Simulation summary

At the HISS level, O-vacancy defect in a-InGaZnO4 cooled at 270 K ps⁻¹ (remark: a learned potential made the glass; not checked against measurements; some of its traps are shallow in r2SCAN, and may ionise in a larger cell) shows a standard deviation among sites of the thermodynamic charge transition level (+2/0) of 0.41 eV, a SD of the (+2/0) CTL over sites, with any downhill hop taken in both charge states of 0.41 eV and an inter-site standard deviation of the ε(+2/0) transition level, same-site charge states of 0.37 eV.
According to r²SCAN, interstitial oxygen in amorphous indium gallium zinc oxide (In:Ga:Zn = 1:3:2) (remark: a learned potential made the glass; not checked against measurements, and a related check on crystals missed) has a standard deviation among sites of the thermodynamic charge transition level (0/-2) of 0.21 eV and a standard deviation over sites of the (0/-2) transition level above the valence band maximum of 0.21 eV.
According to HSE06 (relaxed in HSE06), vacant O site in amorphous In–Ga–Zn oxide (In:Ga:Zn = 1:1:4) (remark: a learned potential made the glass; not checked against measurements; the RPA puts such levels lower in energy; some of its traps are shallow in r2SCAN, and may ionise in a larger cell) has a standard deviation among sites of the thermodynamic charge transition level (+2/0) of 0.36 eV, a SD of the (+2/0) CTL over sites, with any downhill hop taken in both charge states of 0.33 eV and an inter-site standard deviation of the ε(+2/0) transition level, same-site charge states of 0.24 eV.
According to r²SCAN, N occupying the oxygen site in amorphous 3:1:1 In-Ga-Zn oxide (remark: a learned potential made the glass; not checked against measurements, and a related check on crystals missed) has a standard deviation among sites of the thermodynamic charge transition level (+1/-1) of 0.31 eV and a standard deviation over sites of the (+1/-1) transition level above the valence band maximum of 0.28 eV.
According to DD-PBE0, an O vacancy holding one H in amorphous In-Sn-Zn oxide (In:Sn:Zn = 3:1:2) (remark: a learned potential made the glass; not checked against measurements; some of its traps are shallow in r2SCAN, and may ionise in a larger cell) has a standard deviation among sites of the thermodynamic charge transition level (+1/-1) of 0.37 eV and a SD of the (+1/-1) CTL over sites, with any downhill hop taken in both charge states of 0.33 eV.
At the r²SCAN level, amorphous indium zinc oxide (5:1 In:Zn) with one O replaced by F (remark: a learned potential made the glass; not checked against measurements; some sites trap no further electrons; some of its traps are shallow in r2SCAN, and may ionise in a larger cell) shows a standard deviation among sites of the thermodynamic charge transition level (+1/-1) of 0.38 eV.
According to r²SCAN, an O vacancy holding two H in amorphous In-Zn oxide (In:Zn = 1:2) (remark: a learned potential made the glass; not checked against measurements; the RPA puts such levels lower in energy) has a standard deviation among sites of the thermodynamic charge transition level (+2/0) of 0.16 eV and a SD of the (+2/0) CTL over sites, with any downhill hop taken in both charge states of 0.17 eV.
According to r²SCAN, interstitial H in amorphous In-Zn oxide (In:Zn = 1:5) (remark: a learned potential made the glass; not checked against measurements; the RPA puts such levels lower in energy; some of its traps are shallow in r2SCAN, and may ionise in a larger cell) has a standard deviation among sites of the thermodynamic charge transition level (+1/-1) of 0.21 eV and a SD of the (+1/-1) CTL over sites, with any downhill hop taken in both charge states of 0.25 eV.
At the HISS level, oxygen vacancy in amorphous Ga2O3 (remark: a learned potential made the glass; not checked against measurements) shows a standard deviation among sites of the thermodynamic charge transition level (+2/0) of 0.40 eV, a SD of the (+2/0) CTL over sites, with any downhill hop taken in both charge states of 0.35 eV and an inter-site standard deviation of the ε(+2/0) transition level, same-site charge states of 0.37 eV.
At the HISS level, Cl on O's site in amorphous In-Ga-Zn oxide (In:Ga:Zn = 2:1:2) (remark: a learned potential made the glass; not checked against measurements; some of its traps are shallow in r2SCAN, and may ionise in a larger cell) shows a standard deviation among sites of the thermodynamic charge transition level (+1/-1) of 0.52 eV.
At the HSE06 (relaxed in HSE06) level, interstitial oxygen in amorphous indium gallium zinc oxide (In:Ga:Zn = 2:3:1) (remark: a learned potential made the glass; not checked against measurements, and a related check on crystals missed) shows a standard deviation among sites of the thermodynamic charge transition level (0/-2) of 0.24 eV, a standard deviation among sites of the thermodynamic charge transition level (0/-1) of 0.36 eV, a standard deviation among sites of the thermodynamic charge transition level (-1/-2) of 0.20 eV, a standard deviation over sites of the (0/-2) transition level above the valence band maximum of 0.24 eV, a standard deviation over sites of the (0/-1) transition level above the valence band maximum of 0.37 eV and a standard deviation over sites of the (-1/-2) transition level above the valence band maximum of 0.21 eV.
According to r²SCAN, N occupying the oxygen site in amorphous 3:2:1 In-Ga-Zn oxide (remark: a learned potential made the glass; not checked against measurements, and a related check on crystals missed) has a standard deviation among sites of the thermodynamic charge transition level (+1/-1) of 0.25 eV and a standard deviation over sites of the (+1/-1) transition level above the valence band maximum of 0.24 eV.
At the DD-PBE0 level, an O vacancy in amorphous In-Ga oxide (In:Ga = 1:5) (remark: a learned potential made the glass; not checked against measurements) shows a standard deviation among sites of the thermodynamic charge transition level (+2/0) of 0.42 eV, a SD of the (+2/0) CTL over sites, with any downhill hop taken in both charge states of 0.29 eV and an inter-site standard deviation of the ε(+2/0) transition level, same-site charge states of 0.46 eV.
According to HSE06 (relaxed in HSE06), an O vacancy holding one H in amorphous In-Ga-Zn oxide (In:Ga:Zn = 1:4:1) (remark: a learned potential made the glass; not checked against measurements; the RPA puts such levels lower in energy; some of its traps are shallow in r2SCAN, and may ionise in a larger cell) has a standard deviation among sites of the thermodynamic charge transition level (+1/-1) of 0.24 eV and a SD of the (+1/-1) CTL over sites, with any downhill hop taken in both charge states of 0.24 eV.
According to r²SCAN, N on O's site in amorphous In-Ga-Zn oxide (In:Ga:Zn = 3:1:2) (remark: a learned potential made the glass; not checked against measurements, and a related check on crystals missed; a single hole may be bound too weakly) has a standard deviation among sites of the thermodynamic charge transition level (+1/0) of 0.44 eV, a standard deviation among sites of the thermodynamic charge transition level (0/-1) of 0.45 eV, a standard deviation over sites of the (+1/0) transition level above the valence band maximum of 0.44 eV and a standard deviation over sites of the (0/-1) transition level above the valence band maximum of 0.47 eV.
According to HSE06 (relaxed in HSE06), an O vacancy in amorphous In-Ga oxide (In:Ga = 2:1) (remark: a learned potential made the glass; not checked against measurements; the RPA puts such levels lower in energy; leaves out sites that trap nothing; some of its traps are shallow in r2SCAN, and may ionise in a larger cell) has a standard deviation among sites of the thermodynamic charge transition level (+2/0) of 0.32 eV, a SD of the (+2/0) CTL over sites, with any downhill hop taken in both charge states of 0.28 eV and an inter-site standard deviation of the ε(+2/0) transition level, same-site charge states of 0.35 eV.
According to r²SCAN, amorphous indium zinc oxide (1:3 In:Zn) with one O replaced by N (remark: a learned potential made the glass; not checked against measurements, and a related check on crystals missed) has a standard deviation among sites of the thermodynamic charge transition level (+1/-1) of 0.34 eV and a standard deviation over sites of the (+1/-1) transition level above the valence band maximum of 0.34 eV.
At the r²SCAN level, H interstitial in amorphous Ga-Zn-O (Ga:Zn = 1:1) (remark: a learned potential made the glass; not checked against measurements; the RPA puts such levels lower in energy) shows a site-to-site spread (1σ) in the (+1/-1) defect level with only the hydride included in charge state -1 of 0.17 eV.
At the HSE06 (relaxed in HSE06) level, F occupying the oxygen site in amorphous 2:1:3 In-Ga-Zn oxide (remark: a learned potential made the glass; not checked against measurements; some of its traps are shallow in r2SCAN, and may ionise in a larger cell) shows a standard deviation among sites of the thermodynamic charge transition level (+1/-1) of 0.34 eV.
At the r²SCAN level, F on O's site in amorphous In-Ga-Zn oxide (In:Ga:Zn = 5:1:3) (remark: a learned potential made the glass; not checked against measurements; some sites trap no further electrons; some of its traps are shallow in r2SCAN, and may ionise in a larger cell) shows a standard deviation among sites of the thermodynamic charge transition level (+1/-1) of 0.29 eV.
According to HISS, interstitial hydrogen in amorphous indium gallium zinc oxide (In:Ga:Zn = 1:1:2) (remark: a learned potential made the glass; not checked against measurements) has a site-to-site spread (1σ) in the (+1/-1) defect level with only the hydride included in charge state -1 of 0.22 eV.
At the HSE06 level, O interstitial in amorphous In-Zn-O (In:Zn = 1:1) (remark: a learned potential made the glass; not checked against measurements, and a related check on crystals missed) shows a standard deviation among sites of the thermodynamic charge transition level (0/-2) of 0.13 eV and a standard deviation over sites of the (0/-2) transition level above the valence band maximum of 0.14 eV.
According to DD-PBE0, F occupying the oxygen site in amorphous 1:2:1 In-Ga-Zn oxide (remark: a learned potential made the glass; not checked against measurements; some of its traps are shallow in r2SCAN, and may ionise in a larger cell) has a standard deviation among sites of the thermodynamic charge transition level (+1/-1) of 0.23 eV.
According to DD-PBE0, a substitutional H on an O site in amorphous gallium zinc oxide (Ga/Zn = 1/5) (remark: a learned potential made the glass; not checked against measurements; some of its traps are shallow in r2SCAN, and may ionise in a larger cell) has a standard deviation among sites of the thermodynamic charge transition level (+1/-1) of 0.21 eV and a SD of the (+1/-1) CTL over sites, with any downhill hop taken in both charge states of 0.21 eV.
According to HISS, two H trapped at one O vacancy in amorphous In–Ga–Zn–O with an In:Ga:Zn cation ratio of 1:3:6 (remark: a learned potential made the glass; not checked against measurements) has a standard deviation among sites of the thermodynamic charge transition level (+2/0) of 0.16 eV and a SD of the (+2/0) CTL over sites, with any downhill hop taken in both charge states of 0.16 eV.